In1 S2 Ta1(11-20) (P-6m2, No. 187), 8.2 Å thin film | GGA-PBE | electron work function 4.09 eV